| Formula | Symmetry | System | Method | Remark | Result |
|---|---|---|---|---|---|
| Ca2Ir2GaSi | P4mm | - | LDA | - | electronic DOS in a window of about ±0.4 eV centered on the Fermi energy 0.415 states/eV per atom |
| Y6Te3Se2 | C2/m | S substituting for Se, 1 in 6 | HSE06 | - | electronic DOS in a window of about ±0.4 eV centered on the Fermi energy 0.470 states/eV per atom |
| MgPt2Al | I4/mmm | substitutional silver on the magnesium site (AgMg), 1 in 8 | HSE06 | - | electronic DOS in a window of about ±0.4 eV centered on the Fermi energy 0.193 states/eV per atom |
| IrCo3Ag3Cu | P-4m2 | neutral silver-on-iridium antisite defect (AgIr), 32-atom cell | PBEsol | - | electronic DOS in a window of about ±0.4 eV centered on the Fermi energy 1.028 states/eV per atom; spin polarisation in the vicinity of the Fermi level -64.82 %; net μ_spin per cell 22.68 μB; maximum local spin moment 1.790 μB |
| Ti3RuCu2 | P4/mmm | neutral titanium vacancy (VTi) (next to 4 Cu and 4 Ru), 24-atom cell | PBEsol | - | electronic DOS in a window of about ±0.4 eV centered on the Fermi energy 0.971 states/eV per atom; spin polarisation in the vicinity of the Fermi level 1.79 %; maximum local spin moment 0.646 μB |
| D024 TiPd3 | P63/mmc | Au substituting for Pd (site 1 of 2), 8.33% Au | optB88-vdW | - | electronic DOS in a window of about ±0.4 eV centered on the Fermi energy 0.706 states/eV per atom |
| AgIn | P6/mmm | - | r²SCAN | - | electronic DOS in a window of about ±0.4 eV centered on the Fermi energy 0.341 states/eV per atom |
| Ta2VW3 | P4/mmm | - | r²SCAN | - | electronic DOS in a window of about ±0.4 eV centered on the Fermi energy 0.773 states/eV per atom |
| Hf2Zr4CN5 | Pmmm | - | HSE06 | - | electronic DOS in a window of about ±0.4 eV centered on the Fermi energy 0.271 states/eV per atom |
| Y5Sb3 | P63/mcm | - | r2SCAN+SOC | - | electronic DOS in a window of about ±0.4 eV centered on the Fermi energy 0.720 states/eV per atom |
| ScPdAuCu | I-4m2 | - | optPBE-vdW | - | electronic DOS in a window of about ±0.4 eV centered on the Fermi energy 0.392 states/eV per atom |
| Ti6RuSi11 | P1 | far pair | PBEsol | - | electronic DOS in a window of about ±0.4 eV centered on the Fermi energy 0.491 states/eV per atom; E(pair) − E(isolated defects) -0.241 eV |
| Si2CGe | Cmm2 | - | LDA | - | electronic DOS in a window of about ±0.4 eV centered on the Fermi energy 0.062 states/eV per atom |
| cubic ZrN | - | - | PBEsol | - | electronic DOS in a window of about ±0.4 eV centered on the Fermi energy 0.313 states/eV per atom |
| Al4Ti3C6 | R-3m | substitutional oxygen on the carbon site (OC) (next to 3 Al and 3 Ti), 16.7% O | LDA | doubtful: the average over energy may be far from the value at the Fermi level itself, and can even change the other way | electronic DOS in a window of about ±0.4 eV centered on the Fermi energy 0.308 states/eV per atom |
| Y5Bi4Se | I4/m | - | WC | - | electronic DOS in a window of about ±0.4 eV centered on the Fermi energy 0.271 states/eV per atom |